Formula & Space group & System & Method & Result \\
\hline
CrBa$_{2}$TeO$_{6}$ & #225 & - & PBEsol+DMFT & largest lasting magnetic moment of any d shell in the paramagnetic regime 3.308 Bohr magnetons; max. instantaneous d moment 3.458 Bohr magnetons \\
CuAgO$_{2}$ & #53 & - & PBEsol+DMFT & largest lasting magnetic moment of any d shell in the paramagnetic regime 0.330 Bohr magnetons; max. instantaneous d moment 0.835 Bohr magnetons; mass enhancement m*/m 1.603 \\
marcasite iron disulphide & - & - & PBEsol+DMFT & largest lasting magnetic moment of any d shell in the paramagnetic regime 0.025 Bohr magnetons; max. instantaneous d moment 1.416 Bohr magnetons \\
NbO (niobium(II) oxide) & #187 & - & PBEsol+DMFT & largest lasting magnetic moment of any d shell in the paramagnetic regime 0.094 Bohr magnetons; max. instantaneous d moment 1.551 Bohr magnetons; mass enhancement m*/m 1.120 \\
Co$_{2}$B (dicobalt boride) & #140 & (001) plane strained biaxially by +1.6% & PBEsol+DMFT & largest lasting magnetic moment of any d shell in the paramagnetic regime 0.478 Bohr magnetons; max. instantaneous d moment 1.503 Bohr magnetons; mass enhancement m*/m 1.816 \\
PtPdBr$_{6}$ & #148 & - & PBEsol+DMFT & largest lasting magnetic moment of any d shell in the paramagnetic regime 0.412 Bohr magnetons; max. instantaneous d moment 0.980 Bohr magnetons; mass enhancement m*/m 1.331 \\
VTi$_{3}$C$_{2}$N$_{2}$ & #166 & - & PBEsol+DMFT & largest lasting magnetic moment of any d shell in the paramagnetic regime 0.760 Bohr magnetons; max. instantaneous d moment 1.897 Bohr magnetons; mass enhancement m*/m 1.633 \\
Co$_{2}$CaSi$_{2}$ & #139 & (001) plane strained biaxially by +1.2% & PBEsol+DMFT & largest lasting magnetic moment of any d shell in the paramagnetic regime 0.089 Bohr magnetons; max. instantaneous d moment 1.356 Bohr magnetons; mass enhancement m*/m 1.236 \\
ScFeGa5 & P4/mmm & - & PBEsol+DMFT & largest lasting magnetic moment of any d shell in the paramagnetic regime 0.313 Bohr magnetons; max. instantaneous d moment 1.719 Bohr magnetons; mass enhancement m*/m 1.268 \\
RuCoAl & Cmcm & -1.6% biaxial strain in the (001) plane & PBEsol+DMFT & largest lasting magnetic moment of any d shell in the paramagnetic regime 1.010 Bohr magnetons; max. instantaneous d moment 1.675 Bohr magnetons; mass enhancement m*/m 2.317 \\
HfTiGe2O8 & I-4 & at 4 GPa & PBEsol+DMFT & largest lasting magnetic moment of any d shell in the paramagnetic regime 0.028 Bohr magnetons; max. instantaneous d moment 1.151 Bohr magnetons \\
HfZr2NbN4 & I4/mmm & - & PBEsol+DMFT & largest lasting magnetic moment of any d shell in the paramagnetic regime 0.146 Bohr magnetons; max. instantaneous d moment 1.618 Bohr magnetons; mass enhancement m*/m 1.062 \\
Fe$_{5}$W$_{3}$ & #123 & - & PBEsol+DMFT & largest lasting magnetic moment of any d shell in the paramagnetic regime 1.506 Bohr magnetons; max. instantaneous d moment 2.169 Bohr magnetons \\
WMoO$_{5}$ & #38 & - & PBEsol+DMFT & largest lasting magnetic moment of any d shell in the paramagnetic regime 0.321 Bohr magnetons; max. instantaneous d moment 1.663 Bohr magnetons; mass enhancement m*/m 1.246 \\
WNiTe & #156 & - & PBEsol+DMFT & largest lasting magnetic moment of any d shell in the paramagnetic regime 0.101 Bohr magnetons; max. instantaneous d moment 1.040 Bohr magnetons; mass enhancement m*/m 1.188 \\
V$_{4}$HfSe$_{10}$ & #164 & - & PBEsol+DMFT & largest lasting magnetic moment of any d shell in the paramagnetic regime 0.816 Bohr magnetons; max. instantaneous d moment 1.969 Bohr magnetons; mass enhancement m*/m 1.742 \\
NiAsS$_{4}$ & #12 & - & PBEsol+DMFT & largest lasting magnetic moment of any d shell in the paramagnetic regime 0.214 Bohr magnetons; max. instantaneous d moment 1.131 Bohr magnetons; mass enhancement m*/m 1.194 \\
Ca2Rh3As & R-3m & - & PBEsol+DMFT & largest lasting magnetic moment of any d shell in the paramagnetic regime 0.058 Bohr magnetons; max. instantaneous d moment 1.089 Bohr magnetons; mass enhancement m*/m 1.120 \\
corundum vanadium trioxide & #167 & (10$\bar{1}$0) plane strained biaxially by -2% & PBEsol+DMFT & largest lasting magnetic moment of any d shell in the paramagnetic regime 1.044 Bohr magnetons; max. instantaneous d moment 1.868 Bohr magnetons; mass enhancement m*/m 2.893 \\
RhIr$_{2}$V & #123 & (110) plane strained biaxially by +2% & PBEsol+DMFT & largest lasting magnetic moment of any d shell in the paramagnetic regime 0.169 Bohr magnetons; max. instantaneous d moment 1.837 Bohr magnetons; mass enhancement m*/m 1.121 \\
GaCo$_{2}$Ta & #225 & (001) biaxial strain, ε$_{∥}$ = -3.6%, ε$_{⊥}$ = 0 & PBEsol+DMFT & largest lasting magnetic moment of any d shell in the paramagnetic regime 0.415 Bohr magnetons; max. instantaneous d moment 1.426 Bohr magnetons; mass enhancement m*/m 1.721 \\
RuCrTa$_{2}$ & #123 & - & PBEsol+DMFT & largest lasting magnetic moment of any d shell in the paramagnetic regime 0.092 Bohr magnetons; max. instantaneous d moment 1.777 Bohr magnetons; mass enhancement m*/m 1.113 \\
MoS$_{3}$ (molybdenum(VI) sulfide) & #173 & - & PBEsol+DMFT & largest lasting magnetic moment of any d shell in the paramagnetic regime 0.058 Bohr magnetons; max. instantaneous d moment 1.748 Bohr magnetons \\
Ru$_{2}$Mo$_{2}$W & #42 & - & PBEsol+DMFT & largest lasting magnetic moment of any d shell in the paramagnetic regime 0.195 Bohr magnetons; max. instantaneous d moment 1.742 Bohr magnetons; mass enhancement m*/m 1.201 \\